First-principles data

InSeO3F (P21/m) by HSE06 => a 4.250 Å, cell length b 6.765 Å, cell parameter along the c axis 6.326 Å, D_calc 4.785 g cm⁻³, mean NN distance 1.830 Å, lattice angle β of the conventional cell 95.65 deg
Na₂ZnSiSe₂S₂ (C2) by HSE06 (remark: doubtful: it relaxed to a cell whose proportions differ from the given one's by over 8%) => ΔHf -1.00 eV per atom
NiSn₄ (I4/mmm), (001)-plane biaxial strain: +1.2% by r²SCAN => lowest optical-branch frequency at the BZ center (negative for an imaginary mode) 24.39 cm⁻¹
Bi₂S₂Te (C2/m), -0.75% [100] uniaxial strain by HSE06+D3(BJ) (remark: without LO-TO splitting) => highest phonon wavenumber at q = 0 (without LO–TO splitting) 259 cm⁻¹
Hf₂Nb₂Al₃ (P6/mmm) by HSE06 => ΔHf -0.26 eV per atom
SnPbGe₃Si₃ (Pm) by LDA => ΔHf 0.14 eV per atom
SrCa5P3At3 (Cm), at 6 GPa by DD-r2SCANH+SOC => calculated Eg^dir 2.873 eV
ordered PbS₀.₂₅Se₀.₇₅ (Pmmm) by HSE06 => lowest optical-branch frequency at the BZ center (negative for an imaginary mode) -52.42 cm⁻¹
TiAsTe (C2/m) by GGA-PBEsol (remark: doubtful: it relaxed to a cell whose proportions differ from the given one's by over 8%) => DOS near EF (about ±0.4 eV) 0.234 states/eV per atom
WRuNi2 (I-4m2) by WC (remark: doubtful: it includes the strain energy of another functional's geometry) => ΔHf -0.05 eV per atom
HfCd (P4/nmm) by LDA => calculated band gap 0.00 eV
SrHfSi2O7 (Cmcm) by vdW-DF-cx (remark: doubtful) => mh* (harmonic average over directions) 3.972 m_0
In₄Al₃P₄Bi₃ (R3m) by r²SCAN => calculated band gap 0.00 eV
W₃TiSi₈ (P4/mmm) by r²SCAN => resistivity ρ at 300 K 20.6 uOhm cm
CsNaLiTaS₄ (I-4) by rev-vdW-DF2 => mean atomic volume 27.9 Å³/atom
BaSr₂Ca₃ (P4/mmm) by PET-MAD-S 1.6 (machine-learned potential) => elastic stiffness c44 14.82 GPa, isotropic Poisson ratio (VRH) 0.308